Simulation summary

* Ta-Mo compound TaMo₃ (P4/mmm), vanadium on the molybdenum site (site 1 of 4), 1 of 24 replaced: r2SCAN+SOC density of electronic states g(E) within roughly 0.4 eV on either side of the Fermi level 0.540 states/eV per atom
* Nb-Pd compound NbPd₃ (P6₃/mmc): vdW-DF3-opt2 density of electronic states g(E) within roughly 0.4 eV on either side of the Fermi level 0.567 states/eV per atom
* Ir-Al compound IrAl₃ (P6₃/mmc): vdW-DF-C09 density of electronic states g(E) within roughly 0.4 eV on either side of the Fermi level 0.225 states/eV per atom
* 1T-TiSe2 (P-3m1), Si substituting for Se, 1 in 18: MS-PBEl density of electronic states g(E) within roughly 0.4 eV on either side of the Fermi level 0.334 states/eV per atom